Computed values

orthorhombic CaO4Rh2 [#62] by HSE06 with spin-orbit coupling where it matters, at 300 K => density-of-states mass of the electrons in HSE06 1.07 mₑ
ZnIn2SnO6 [R3] by HSE06 with spin-orbit coupling where it matters, at 300 K => density-of-states mass of the electrons in HSE06 0.22 mₑ
orthorhombic BeGeN2 [#33] by HSE06 with spin-orbit coupling where it matters, at 300 K => density-of-states mass of the electrons in HSE06 0.37 mₑ
layered perovskite distrontium titanate by HSE06 with spin-orbit coupling where it matters, at 300 K => density-of-states mass of the electrons in HSE06 1.82 mₑ
orthorhombic ZnGeO3 (zinc metagermanate) [#62] by HSE06 with spin-orbit coupling where it matters, at 300 K => density-of-states mass of the electrons in HSE06 0.27 mₑ
epsilon-silver vanadium oxide by HSE => density-of-states mass of the electrons in HSE06 3.87 mₑ, complexity factor of the electrons in HSE06 3.4, electron mass in HSE06, in the lightest direction 0.67 mₑ, least vertical distance from the electrons' band to the next, near its edge, in HSE06 1.14 eV, assured complexity factor of the electrons in HSE06 3.4, assured density-of-states mass of the electrons in HSE06 3.87 mₑ
triclinic Ga4O9Sr3 [#2] by HSE06 with spin-orbit coupling where it matters, at 300 K => density-of-states mass of the electrons in HSE06 0.39 mₑ
hexagonal Ge3Mg2O8 [#186] by HSE06 with spin-orbit coupling where it matters, at 300 K => density-of-states mass of the electrons in HSE06 0.34 mₑ
orthorhombic O5TaV [#62] by HSE06 with spin-orbit coupling where it matters, at 300 K => density-of-states mass of the electrons in HSE06 0.72 mₑ
ZnO (zinc monoxide) by HSE06 with spin-orbit coupling where it matters, at 300 K => density-of-states mass of the electrons in HSE06 0.25 mₑ
scheelite SrWO4 [I41/a] by HSE06 with spin-orbit coupling where it matters, at 300 K => density-of-states mass of the electrons in HSE06 3.68 mₑ
tetragonal CaCrO4 (calcium chromate(VI)) [#141] by HSE06 with spin-orbit coupling where it matters, at 300 K => density-of-states mass of the electrons in HSE06 1.32 mₑ
alpha-tin(II) tungstate by HSE06 with spin-orbit coupling where it matters, at 300 K => density-of-states mass of the electrons in HSE06 3.19 mₑ
orthorhombic Mg2O3Zn [#36] by HSE06 with spin-orbit coupling where it matters, at 300 K => density-of-states mass of the electrons in HSE06 0.35 mₑ
trigonal CdO6Sb2 [#162] by HSE06 with spin-orbit coupling where it matters, at 300 K => density-of-states mass of the electrons in HSE06 0.28 mₑ
tetragonal O7Pb3Ti2 [#139] by HSE06 with spin-orbit coupling where it matters, at 300 K => density-of-states mass of the electrons in HSE06 2.33 mₑ
monoclinic B4Ga8O18 [#8] by HSE06 with spin-orbit coupling where it matters, at 300 K => density-of-states mass of the electrons in HSE06 0.43 mₑ
orthorhombic MgO4SnZn [#74] by HSE06 with spin-orbit coupling where it matters, at 300 K => density-of-states mass of the electrons in HSE06 0.29 mₑ
rhombohedral TbGa3(BO3)4 (terbium gallium borate) [#155] by HSE06 with spin-orbit coupling where it matters, at 300 K (remark: without spin-orbit coupling) => density-of-states mass of the electrons in HSE06 0.54 mₑ
PbSb2O6-type calcium metaantimonate by HSE06 with spin-orbit coupling where it matters, at 300 K => density-of-states mass of the electrons in HSE06 0.41 mₑ
zircon-type yttrium vanadate by HSE06 with spin-orbit coupling where it matters, at 300 K => density-of-states mass of the electrons in HSE06 1.11 mₑ
orthorhombic LaP3O9 (lanthanum polyphosphate) [#20] by HSE06 with spin-orbit coupling where it matters, at 300 K => density-of-states mass of the electrons in HSE06 0.57 mₑ
orthorhombic Ba2O5Sc2 [#55] by HSE06 with spin-orbit coupling where it matters, at 300 K => density-of-states mass of the electrons in HSE06 1.11 mₑ
orthorhombic AlGa2N3 [#44] by HSE06 with spin-orbit coupling where it matters, at 300 K => density-of-states mass of the electrons in HSE06 0.24 mₑ
spinel MgO4Rh2 by HSE06 with spin-orbit coupling where it matters, at 300 K => density-of-states mass of the electrons in HSE06 2.05 mₑ
Sr2ScGaO5 [Ima2] by HSE06 with spin-orbit coupling where it matters, at 300 K => density-of-states mass of the electrons in HSE06 0.46 mₑ
wurtz-kesterite Ag2S4SiZn, carriers: electrons by HSE06 with spin-orbit coupling where it matters, at 300 K => density-of-states mass of the electrons in HSE06 0.23 mₑ
orthorhombic Ge2O5Sr [#64] by HSE06 with spin-orbit coupling where it matters, at 300 K => density-of-states mass of the electrons in HSE06 0.32 mₑ
CaFe2O4-type strontium yttrate by HSE06 with spin-orbit coupling where it matters, at 300 K => density-of-states mass of the electrons in HSE06 0.81 mₑ
cubic BaInNbO6Sr [#216] by HSE06 with spin-orbit coupling where it matters, at 300 K => density-of-states mass of the electrons in HSE06 8.36 mₑ
Zn3MoN4 [Pmn21] by HSE06 with spin-orbit coupling where it matters, at 300 K => density-of-states mass of the electrons in HSE06 3.75 mₑ
orthorhombic O5Si2Sr [#64] by HSE06 with spin-orbit coupling where it matters, at 300 K => density-of-states mass of the electrons in HSE06 0.44 mₑ